With GGA-PBEsol, we obtain for the InGa2N3(100) surface [Cmc2_1] (t_film = 9.9 Å) an electron affinity (EA) of 4.88 eV.